formula	symmetry	system	functional	remark	result
Cl on O's site in amorphous In-Ga-Zn oxide (In:Ga:Zn = 1:3:2)	-	at an O site originally bonded to Ga at 1.85 Å, In at 2.09 Å, In at 2.09 Å, Fermi level at the conduction band minimum, against ½Cl2 and ½O2	r²SCAN	a learned potential made the glass; not checked against measurements; one site in one model	formation energy (charge +1) 2.33 eV
gas-phase dissociative ionization e⁻ + B(NMe2) → B + NMe2⁺ + 2 e⁻	-	-	ωB97M-V//ωB97X-D3(BJ)	not checked against measurements; a ground state's spin is unsure; the ion is taken intact, though it has a lower isomer	thermochemical threshold energy at 0 K 14.07 eV
clean (110) facet of W	-	reaction MoCp2H2 → MoH(C5H5)2* + H* (MoCp2H2 = bis(cyclopentadienyl)dihydridomolybdenum), 1.13 nm² cell, gas at 10 Pa	transition-state theory on r2SCAN+rVV10	this method missed its lab check on sticking probabilities; assumes that the H is carried off; the adsorbed molecule has a nearly broken bond	log10 of the net rate per site in s⁻¹, ignoring competing reactions (150 °C) 4.2; log10 of the net rate per site in s⁻¹, ignoring competing reactions (250 °C) 4.2; log10 of the net rate per site in s⁻¹, ignoring competing reactions (350 °C) 4.1; log10 of the net rate per site in s⁻¹, ignoring competing reactions (450 °C) 4.1
polar orthorhombic (Pca21) Hf0.5Zr0.5O2 with Yb on 12.5% of the cation sites and compensating vacancies on 3.12% of the O sites	-	stress-free, one quasi-random Hf14Zr14Yb4O62 cell, single domain, axis 1 the long one and 3 along the polarization as counted from fluorite	LDA	not checked against measurements; functionals disagree widely	piezoelectric constant e33 -0.72 C/m²
amorphous 3:1:1 indium-gallium-zinc oxide	-	O atom (bonded to 2 In, 1 Ga and 1 Zn; 3.10 Å from the defect) at interstitial H (charge -1; as H on metal; nearest metals Zn at 1.7 Å, In at 1.9 Å, Zn at 2.5 Å, Ga at 3.0 Å and In at 3.1 Å)	r²SCAN	not checked against measurements; a learned potential made the glass; usually not the lowest form at this charge; without the cell's charged background, about 0.2 eV higher per unit of positive charge; with the core hole its sign may differ	initial-state O 1s binding-energy shift (relative to its element's mean in the defect-free film) 0.56 eV; initial-state O 1s binding-energy shift (relative to the same atom without the defect) 0.05 eV
the first intermediate in the aqueous cleavage of the Ge-O bond of GeF3-OGe(OH)3 (a cluster model of GeO2) by HF	-	3 further explicit waters, etchant at 1 mol/L, associative path; at this point: adduct	ωB97M-V/SMD//B3LYP-D4	-	Ge-O Wiberg bond order (bond to the leaving group) 0.73; intrinsic atomic orbital charge on the central Ge 1.91 e; intrinsic atomic orbital charge on the leaving O -0.93 e
Rh_2 on clean MgO(100)	-	unreacted with the surface	HSE06+D3(BJ)//r2SCAN+rVV10	the same calculation in r2SCAN+rVV10 missed its lab check	energy of the heaped or upright form less the flat-lying form 0.51 eV
gallium phosphide	F-43m	(111) ISF, under 2% tensile biaxial strain in the plane	LDA on r2SCAN geometries	not checked against measurements	fault energy 59.2 mJ/m²